compound  symmetry  theory  bulk modulus [GPa]
Sr3Nb2O7  I4/mmm  r²SCAN  158
CuIn3As2Se2  P-4m2  r2SCAN+rVV10  62